crystal	case	theory	remark	result
single tantalum adatom at an A-type step, with its square microfacet, on Os(0001)	-	transition-state theory on r²SCAN+rVV10	this method missed its lab check on barriers; the prefactor is assumed, and may be tenfold off	k_ex,down per path (T = 25 °C) 0.0021 s⁻¹; k_ex,down per path (T = 100 °C) 2.2 s⁻¹; k_ex,down per path (T = 250 °C) 6100 s⁻¹; k_ex,down per path (T = 400 °C) 500000 s⁻¹
CHOH on Cl-precovered Rh(211) (5.6 Cl/nm²)	slab area 1.07 × 10⁻¹⁴ cm² per cell	rev-vdW-DF2	-	shortest C–Rh bond length between adsorbate and surface 2.02 angstrom; carbon–hydrogen bond length in the adsorbate 1.10 angstrom; carbon–oxygen bond length in the adsorbate 1.34 angstrom; oxygen–hydrogen bond length in the adsorbate 0.99 angstrom
short-circuited RuO2(100)/Hf0.5Zr0.5O2(001)/RuO2(100) capacitor with a polar Pca2_1 film and O-terminated electrodes	8 cation planes thick, ordered alloy, rutile RuO2 strained to fit the film, abrupt single-domain model, polarization counted from cubic fluorite, with 1/2 O removed and 1/2 N added for each outermost cation at its top interface, polarized away from the top interface	PBEsol on r²SCAN+rVV10 geometries	not checked against measurements; an electrode reconstructed; sensitive to spin	through-thickness electric field in the film (positive along P, negative against it) -5.0 MV/cm
anatase-type TiO2 containing 1 interstitial H and 1 Ti-site Bi for every 16 formula units	lowest-energy configuration located, no residual stress, space group Pm, ideal anatase a ≤ b, single domain, 0 K, constant-strain (clamped) conditions	r²SCAN+rVV10 with PBEsol's Born charges and ε∞	this method missed its lab check	dielectric constant along b between fields of ±1 MV/cm 54.4; induced polarization ΔP along b at E = 1 MV/cm 4.73 μC cm⁻²; energy storage density at 1 MV/cm along b 2.34 J/cm³
P42/nmc tetragonal HfO2 containing 9.38% gallium and 9.38% vanadium on the metal sites	relaxed lattice parameters and positions (zero stress), one Hf26Ga3V3O64 SQS, no configurational averaging	HSE06 on r²SCAN+rVV10 geometries	not checked against measurements; the tetragonal cell is distorted, and is tetragonal only on average	highest occupied level relative to that of the polar Pca2_1 phase, aligned at the anions -0.06 eV; conduction band minimum relative to that of the polar Pca21 phase (aligned at the anions) 0.43 eV
a-Al3O3N	one N2 molecule	r²SCAN on r²SCAN+rVV10 geometries	not checked against measurements; a learned potential made the glass; for the intact gas, which may also react with the glass; in some cells the gas is partly an ion, which semilocal DFT favours, or one of the path's saddles is unconfirmed, so the barrier may be too low, or a lower path may be missing	5-cell median of the bottleneck energy on the easiest permeation path through the glass, relative to the permeant in vacuum 5.25 eV; energy barrier for diffusion along the easiest path through the glass (highest point minus lowest-energy site, median of 5 supercells) 3.14 eV
single W adatom on 1 ML pseudomorphic Ru/Pt(111)	-	transition-state theory on r²SCAN+rVV10	not checked against measurements; the adatom is metastable, as it's lower once it enters or rearranges the surface; the program warned about an electronic state; the slab's magnetism may be an artefact; the added element's arrangement is assumed; the prefactor is assumed, and may be tenfold off	Γ_ex per path for adatom exchange with a surface atom at 25 °C 7.0 s⁻¹; Γ_ex per path for adatom exchange with a surface atom at 100 °C 2200 s⁻¹; Γ_ex per path for adatom exchange with a surface atom at 250 °C 1.7e+06 s⁻¹; Γ_ex per path for adatom exchange with a surface atom at 400 °C 7.1e+07 s⁻¹
amorphous Al2O3 on amorphous In3GaZn2O8	O atom (bonded to 1 H at 1.00 Å, 1 Zn at 2.00 Å and 2 In at 2.12 to 2.49 Å; bonded to the added H; 6.6 Å into the amorphous In3GaZn2O8 from the other interface) at W on In's site with added H (charge +3; spin moment 1 μB; 7.0 Å into the amorphous In3GaZn2O8 from the interface) in a stack	r²SCAN ΔSCF on HSE06 geometries	atoms' shifts narrowly missed their lab check; one small model of the interface; the mean of any spin-split line; includes a wider rearrangement of the stack	O 1s BE shift vs. the same atom without the defect 2.60 eV